Simulation summary

formula	system	method	remark	²H QCC (C_Q) [MHz]	EFG asymmetry parameter η
low-density amorphous InGaZnO4 (5.24 g/cm³)	H atom (of a hydroxyl; nearest O at 0.966 and 2.44 Å; its O has Ga at 1.89 Å (which has 4 O), Zn at 1.97 Å (4 O)) at an O vacancy holding two H (charge +2; as one H on metal and a hydroxyl; the missing O was bonded to 2 Ga and 1 Zn; nearest metals Ga at 1.7 Å, Ga at 1.9 Å, In at 4.0 Å, Ga at 4.0 Å and Zn at 4.2 Å)	LAK on r²SCAN geometries	such values missed their lab check, which had only other elements; a learned potential made the glass	0.297	0.08